First-principles data

r2SCAN+D3(BJ)-ATM gives Cs2ReFBr5 (I4mm, no. 107) (remark: not the ground state) a largest atomic spin magnetic moment of 1.618 μB.
PBEsol gives the SrCuCo2F8 (010) surface (Cmmm, no. 65) (10.8 Å film) (remark: doubtful: the cell isn't fully relaxed) a largest atomic spin magnetic moment of 2.762 μB.